Computed values

1. ZrTi2N3 (P-3m1, #164), ordered, space group P3m1, 33% unlike pairs: vdW-DF-cx density of states within about 0.4 eV of the Fermi energy 0.373 states/eV per atom, relative energy taking the P-3m1 atomic ordering with 33% unlike-species pairs as zero 0.002 meV atom⁻¹
2. Sn4ZrSe9Te (P3m1): PBE+rVV10L density of states within about 0.4 eV of the Fermi energy 0.172 states/eV per atom
3. Pb3Zn3S2Se4 (P4mm, #99): WC (remark: doubtful) density of states within about 0.4 eV of the Fermi energy 0.106 states/eV per atom
4. Nb8Ni2SnSi (P422, #89), ε_biax = +2.25% in the (110) plane: DFT-r2SCAN density of states within about 0.4 eV of the Fermi energy 0.878 states/eV per atom, energy difference ΔE with respect to the unstrained lattice 17.63 meV atom⁻¹, average of the two in-plane principal stresses (tension taken as positive) 6.846 GPa
5. NbSi5C3Ge3 (P3m1), +2.4% biaxial strain in the (0001) plane: DFT-PBE density of states within about 0.4 eV of the Fermi energy 0.275 states/eV per atom, energy difference ΔE with respect to the unstrained lattice 6.879 meV atom⁻¹, average of the two in-plane principal stresses (tension taken as positive) 3.325 GPa
6. groutite (HMnO2): DFT (LDA) (remark: doubtful: the cell's symmetry or starting geometry may have kept it from a lower structure) density of states within about 0.4 eV of the Fermi energy 0.376 states/eV per atom
7. BaMoP2O8 (C2/m, #12), +1% uniaxial strain parallel to [001]: DFT (LDA) (remark: doubtful) density of states within about 0.4 eV of the Fermi energy 0.259 states/eV per atom, spin polarisation of the electronic states near the Fermi level 89.36 %
8. W3Hf5Si6Ge2 (Pmm2, #25): r²SCAN+rVV10 density of states within about 0.4 eV of the Fermi energy 0.391 states/eV per atom
9. TaNbC (P3m1), P3m1 order with 50% unlike pairs: DFT-PBEsol density of states within about 0.4 eV of the Fermi energy 0.368 states/eV per atom, relative energy taking the P3m1 atomic ordering with 33% unlike-species pairs as zero -1.857 meV atom⁻¹
10. Tl2PbSe3 (C2/m, #12): rSCAN density of states within about 0.4 eV of the Fermi energy 0.403 states/eV per atom
11. RuO2 (Pa-3), at 6 GPa: DFT-r2SCAN density of states within about 0.4 eV of the Fermi energy 0.490 states/eV per atom
12. Nb3TaCo12 (R-3m, #166): DFT-PBE density of states within about 0.4 eV of the Fermi energy 1.009 states/eV per atom
13. Nb4S3Te5 (Pm, #6): r²SCAN+D3(BJ) density of states within about 0.4 eV of the Fermi energy 0.533 states/eV per atom
14. Zr4Cr3N7 (C2/m, #12), -1% uniaxial strain parallel to [100]: DFT (LDA) density of states within about 0.4 eV of the Fermi energy 0.341 states/eV per atom, spin polarisation of the electronic states near the Fermi level 4.89 %, largest local spin magnetic moment μ_spin 2.798 μB
15. Co2Ni3Si10 (I4/mmm): DFT-PBEsol density of states within about 0.4 eV of the Fermi energy 0.206 states/eV per atom
16. Sn3VS8 (Pmm2, #25): DFT (LDA) density of states within about 0.4 eV of the Fermi energy 0.435 states/eV per atom, largest local spin magnetic moment μ_spin 0.000 μB
17. Ta5MoC6 (C2/m, #12), P = 10 GPa: DFT-PBE density of states within about 0.4 eV of the Fermi energy 0.334 states/eV per atom
18. Mg2Pt (P6222, #180): DFT-r2SCAN density of states within about 0.4 eV of the Fermi energy 0.331 states/eV per atom
19. Hf8C5 (R-3m, #166): DFT-PBE (remark: doubtful: the average over energy may be far from the value at the Fermi level itself, and can even change the other way) density of states within about 0.4 eV of the Fermi energy 0.392 states/eV per atom
20. W12TaMo (P-1, #2): DFT-PBE density of states within about 0.4 eV of the Fermi energy 0.436 states/eV per atom
21. W2GeSi3 (P2/m, #10): PBEsol+SOC density of states within about 0.4 eV of the Fermi energy 0.158 states/eV per atom
22. CuFeSeTe (Pmm2): DFT (LDA) (remark: doubtful) density of states within about 0.4 eV of the Fermi energy 0.406 states/eV per atom
23. TaNbN2 (P-6, #174), ε_biax = -1% in the (0001) plane: DFT-PBE (remark: doubtful) density of states within about 0.4 eV of the Fermi energy 0.138 states/eV per atom
24. PdNi9Al2 (P4/mmm, #123), ε_biax = -1% in the (001) plane: DFT (LDA) density of states within about 0.4 eV of the Fermi energy 1.180 states/eV per atom, spin polarisation of the electronic states near the Fermi level -26.82 %, largest local spin magnetic moment μ_spin 0.424 μB
25. Cr2MoO9 (Cmmm, #65): MS2 density of states within about 0.4 eV of the Fermi energy 0.308 states/eV per atom
26. ScTaIn2 (Cmmm, #65): DFT-PBEsol density of states within about 0.4 eV of the Fermi energy 0.658 states/eV per atom
27. TaNbCo4 (R-3m, #166), ε_biax = +3% in the (0001) plane: DFT-PBEsol density of states within about 0.4 eV of the Fermi energy 1.531 states/eV per atom, spin polarisation of the electronic states near the Fermi level -10.17 %, largest local spin magnetic moment μ_spin 0.544 μB, average of the two in-plane principal stresses (tension taken as positive) 13.00 GPa
28. LaZn2B (P6222, #180), at the lattice parameters of LaPt2B: DFT-PBE density of states within about 0.4 eV of the Fermi energy 0.615 states/eV per atom
29. elemental manganese (P4132, #213): DFT (LDA) density of states within about 0.4 eV of the Fermi energy 1.468 states/eV per atom
30. SbB2N3 (P3m1, #156), at the lattice parameters of AlB2N3: DFT (LDA) density of states within about 0.4 eV of the Fermi energy 0.102 states/eV per atom
31. Eu4Ag3InAs4 (P-6m2), at 1.5 GPa: DFT (LDA) (remark: doubtful) density of states within about 0.4 eV of the Fermi energy 1.028 states/eV per atom, spin polarisation of the electronic states near the Fermi level 71.11 %
32. TaCoAl10 (R-3), -2.4% biaxial strain in the (0001) plane, other dimensions held: DFT-PBEsol density of states within about 0.4 eV of the Fermi energy 0.342 states/eV per atom, energy difference ΔE with respect to the unstrained lattice 14.76 meV atom⁻¹, average of the two in-plane principal stresses (tension taken as positive) -6.878 GPa